NiO (P63/mmc)
functional: DFT (PBE)
density of states within about 0.2 eV of the Fermi level: 1.112 states/eV per atom
mean Fermi velocity: 2.190 10⁵ m/s
spin polarisation near the Fermi level: -22.30 %
largest spin moment on one atom: 1.334 μB
lab value: NiO (rock salt, Fm-3m): ordered moment = 2 μB (for Ni)

CuO, two-dimensional (2D) nanosheet, in the SnO lattice
functional: DFT (PBE)
mean distance to the nearest neighbour: 1.944 Å
height between the outermost atoms: 0.546 Å
mean distance from the Cu site to its 4 nearest neighbours: 1.944 Å